First-principles data

formula & space group & case & theory & remark & result \\
\hline
GaAlO3 & R32 & +1.2% uniaxial strain along [0001] & PBE & - & strain energy 1.302 meV atom⁻¹; applied uniaxial stress (σ > 0 for tension) 3.972 GPa \\
RuCoNiSi6 & P3m1 & -1.5% biaxial strain in the (0001) plane & PET-OMat-S (machine-learned potential) & - & strain energy 2.737 meV atom⁻¹; average in-plane normal stress (+ tensile, − compressive) -2.225 GPa \\
ZnPbTe$_{2}$ & - & atomically thin sheet, under an in-plane biaxial strain of +1% & revPBE+D3(BJ) & - & strain energy 1.470 meV atom⁻¹; avg. in-plane σ$_{2D}$ (tension > 0) 0.583 N/m \\
BiSbSeTe$_{2}$ & Cm, no. 8 & +3% biaxial (001) strain at constant perpendicular cell length & PBE+D3(BJ) & - & strain energy 11.77 meV atom⁻¹; average in-plane normal stress (+ tensile, − compressive) 1.842 GPa \\
GaInSSe & P$\bar{6}$m2, no. 187 & -0.75% equibiaxial strain in (0001) & PET-OMAD-S+D3(BJ) (machine-learned potential) & - & strain energy 0.890 meV atom⁻¹; average in-plane normal stress (+ tensile, − compressive) -0.814 GPa \\
SnZn$_{2}$GeO$_{6}$ & C2/m, no. 12 & uniaxially strained by +1% along [001] & PBEsol & - & strain energy 0.680 meV atom⁻¹; applied uniaxial stress (σ > 0 for tension) 2.230 GPa \\
zirconium titanate & Pmmm, no. 47 & uniaxially strained by -1% along [001] & PET-MAD-S 1.6 (machine-learned potential) & - & strain energy 1.436 meV atom⁻¹; applied uniaxial stress (σ > 0 for tension) -3.943 GPa \\
Y2Sc3N5 & C2/m & +1% biaxial strain in the (100) plane & r2SCAN & - & strain energy 3.186 meV atom⁻¹; average in-plane normal stress (+ tensile, − compressive) 4.151 GPa \\
2H-gallium(II) sulfide & - & -2.25% equibiaxial strain in (0001) & MACE-MPA-0+D3(BJ) (machine-learned potential) & - & strain energy 11.07 meV atom⁻¹; average in-plane normal stress (+ tensile, − compressive) -3.809 GPa \\
strontium titanate & Imma, no. 74 & uniaxially strained by -1% along [100] & CHGNet 0.3.0 (machine-learned potential) & - & strain energy 0.812 meV atom⁻¹; applied uniaxial stress (σ > 0 for tension) -2.075 GPa \\
AlZnScO$_{4}$ & R3m, no. 160 & -2% equibiaxial strain in (0001) & rigid-ion Morse (force field) & - & strain energy 8.489 meV atom⁻¹; average in-plane normal stress (+ tensile, − compressive) -6.627 GPa \\
δ′-dititanium nitride & I4$_{1}$/amd, no. 141 & +2% biaxial (100) strain at constant perpendicular cell length & PET-MAD-S 1.6 (machine-learned potential) & - & strain energy 12.93 meV atom⁻¹; average in-plane normal stress (+ tensile, − compressive) 7.955 GPa \\
Si$_{3}$C & R3m, no. 160 & uniaxially strained by -3% along [1$\bar{1}$00] & MACE-MPA-0 (machine-learned potential) & - & strain energy 3.007 meV atom⁻¹; applied uniaxial stress (σ > 0 for tension) -2.006 GPa \\
BST50 & Cm, no. 8 & under uniaxial strain of -1.5% in the [010] direction, other dimensions fixed & PBEsol & - & strain energy 2.947 meV atom⁻¹; applied uniaxial stress (σ > 0 for tension) -5.037 GPa \\
Ga$_{3}$InN$_{4}$ & P3m1, no. 156 & +1% biaxial (0001) strain at constant perpendicular cell length & PBEsol & - & strain energy 2.845 meV atom⁻¹; average in-plane normal stress (+ tensile, − compressive) 3.846 GPa \\
Al$_{2}$Ni$_{3}$Ti$_{3}$ & Pm, no. 6 & uniaxially strained by +2% along [001] & MEAM (force field) & - & strain energy 2.996 meV atom⁻¹; applied uniaxial stress (σ > 0 for tension) 3.412 GPa \\
rock-salt tin selenide & Fm$\bar{3}$m, no. 225 & uniaxially strained by -0.75% along [001] & r2SCAN & - & strain energy 0.661 meV atom⁻¹; applied uniaxial stress (σ > 0 for tension) -1.050 GPa \\
Sb4SSe2Te3 & Cm & +2% biaxial strain in the (001) plane, other dimensions held & PBE+D3(BJ) & - & strain energy 5.646 meV atom⁻¹; average in-plane normal stress (+ tensile, − compressive) 1.520 GPa \\
GeSi$_{13}$ & R3m, no. 160 & +2% equibiaxial strain in (0001) & PET-OMAD-S (machine-learned potential) & - & strain energy 9.218 meV atom⁻¹; average in-plane normal stress (+ tensile, − compressive) 3.564 GPa \\
Sc$_{2}$AsPO$_{8}$ & I$\bar{4}$m2, no. 119 & -1.5% equibiaxial strain in (001) & PET-OMat-S (machine-learned potential) & - & strain energy 3.724 meV atom⁻¹; average in-plane normal stress (+ tensile, − compressive) -3.598 GPa \\
MnP-type NiSi & Pnma & +0.8% biaxial strain in the (001) plane & LDA & - & strain energy 1.530 meV atom⁻¹; average in-plane normal stress (+ tensile, − compressive) 2.572 GPa \\
W2MoO9 & Cmmm & +2.25% biaxial strain in the (001) plane, other dimensions held & PET-OMAD-S (machine-learned potential) & - & strain energy 20.24 meV atom⁻¹; average in-plane normal stress (+ tensile, − compressive) 9.208 GPa \\
Mo$_{2}$SSe$_{3}$ & P$\bar{3}$m1, no. 164 & -0.8% equibiaxial strain in (0001) & GFN1-xTB (tight binding) & doubtful: it relaxed to a cell whose proportions differ from the given one's by over 8% & strain energy 1.255 meV atom⁻¹; average in-plane normal stress (+ tensile, − compressive) -1.308 GPa \\
InAlGaScO$_{6}$ & R3, no. 146 & uniaxially strained by -1.5% along [0001] & LDA & - & strain energy 1.696 meV atom⁻¹; applied uniaxial stress (σ > 0 for tension) -3.568 GPa \\
PdPt & I4$_{1}$/amd, no. 141 & under +2.4% shear between [001] and [110] & PET-OMAD-S (machine-learned potential) & - & strain energy 1.962 meV atom⁻¹; tangential stress 1.786 GPa \\
BiAlO$_{3}$ & R$\bar{3}$, no. 148 & +2.4% equibiaxial strain in (0001) & PBE+D3(BJ) & - & strain energy 10.43 meV atom⁻¹; average in-plane normal stress (+ tensile, − compressive) 5.018 GPa \\
CaCuAlSb2 & P3m1 & +0.75% biaxial strain in the (0001) plane & SevenNet-0 (machine-learned potential) & - & strain energy 0.820 meV atom⁻¹; average in-plane normal stress (+ tensile, − compressive) 0.642 GPa \\
Ga$_{5}$As$_{3}$Sb$_{2}$ & R3m, no. 160 & +2.4% equibiaxial strain in (11$\bar{2}$0) & PET-OMat-S (machine-learned potential) & - & strain energy 10.43 meV atom⁻¹; average in-plane normal stress (+ tensile, − compressive) 2.543 GPa \\
SnGeSb$_{4}$Te$_{8}$ & Cm, no. 8 & -1% equibiaxial strain in (100) & PET-OMAD-S+D3(BJ) (machine-learned potential) & - & strain energy 0.844 meV atom⁻¹; average in-plane normal stress (+ tensile, − compressive) -0.475 GPa \\
K3P & P63/mmc & +3.6% shear strain between [1-100] and [0001] & PET-MAD-S 1.6 (machine-learned potential) & - & strain energy 1.093 meV atom⁻¹; tangential stress 0.252 GPa \\
HfZrO4 & P-4m2 & -1.5% biaxial strain in the (001) plane & PBE & - & strain energy 9.391 meV atom⁻¹; average in-plane normal stress (+ tensile, − compressive) -8.615 GPa \\
Mo$_{4}$NbTaP$_{6}$ & Cm, no. 8 & -3% equibiaxial strain in (100) & r2SCAN & - & strain energy 37.09 meV atom⁻¹; average in-plane normal stress (+ tensile, − compressive) -13.52 GPa \\